## cubic dysprosium oxide, Cr(Dy), Wyckoff 8a site, 6-fold coordinated by O, mean neighbour distance 2.28 Å
r2SCAN with HSE06 band edges results
remark: such peaks were too low in GaN; this method missed its lab check on levels
vertical emission energy for radiative electron capture by the +1 state: 2.69 eV

## Al7BN8 (Cm), interstitial C, an ordered alloy
r2SCAN with HSE06 band edges results
remark: a lower state may be missing; such peaks were too low in GaN
vertical emission energy for radiative electron capture by the +2 state: 1.69 eV